Calculated properties

Task: estimate the LDA result for ordered Hg0.2Zn0.8Te [R3m, rhombohedral].
Answer: enthalpy of formation -0.18 eV per atom

Q: What does PET-MAD-S 1.6 (machine-learned potential) give for AlAg2Au2 [I4/mmm, tetragonal]?
A: The elastic stiffness constant C44 is 45.23 GPa and the isotropic Poisson ratio (VRH) is 0.391.

Q: What does LDA give for ordered Si0.4Ge0.6 [R3m, rhombohedral] (remark: doubtful: it includes the strain energy of another functional's geometry)?
A: The enthalpy of formation is 0.02 eV per atom.

Task: estimate the MACE-MPA-0 (machine-learned potential) result for Cd2YSbO6 [R3, rhombohedral] (under +0.75% shear between [0001] and [11-20]).
Answer: energy difference ΔE with respect to the unstrained lattice 0.148 meV per atom and σ_shear 0.466 GPa

Q: What does r2SCAN+D3(BJ)-ATM give for Al4BAs3Sb2 [R3m, rhombohedral]?
A: The enthalpy of formation is -0.13 eV per atom.

Q: What does PET-OMat-S (machine-learned potential) give for AlGa2In2As5 [I-4m2, tetragonal] ((001) in-plane biaxial strain of -0.8%)?
A: The volume is 25.8 Å3/atom.

Q: What does r²SCAN give for Al2AgNiRu [I4mm, tetragonal] ((001) in-plane biaxial strain of +2.25%)?
A: The energy difference ΔE with respect to the unstrained lattice is 10.62 meV per atom and the average of the two in-plane principal stresses (tension taken as positive) is 5.523 GPa.

Task: estimate the r²SCAN result for NbLaCa2O6 [I4/m, tetragonal].
Answer: volume 14.5 Å3/atom

Q: What does HSE06 give for Pb2Sr6SO [Fm-3m, cubic]?
A: The volume is 31.7 Å3/atom.

Task: estimate the r²SCAN result for TiHf2SiO8 [I-4m2, tetragonal].
Answer: volume 11.4 Å3/atom

Q: What does SG4 give for Ca2N2Cl [C2/c, monoclinic]?
A: The calculated bandgap energy is 0.00 eV.

Task: estimate the HISS result for InGaSbP [Cm].
Answer: calculated bandgap energy 0.86 eV

Task: estimate the HSE06+D3(BJ) result for Bi3SbSe2Te4 [R3m, rhombohedral].
Answer: calculated bandgap energy 0.64 eV

Q: What does BLYP give for Al3Zn2CuY3 [P-62m, hexagonal]?
A: The volume is 20.8 Å3/atom.

Q: What does PBEsol give for Bi3AgO6 [P2/m, monoclinic] (remark: without LO-TO splitting)?
A: The top zone-centre optical mode is 572 cm^-1.

Task: estimate the r2SCAN+D4 result for PNSe [P32, trigonal].
Answer: volume 18.3 Å3/atom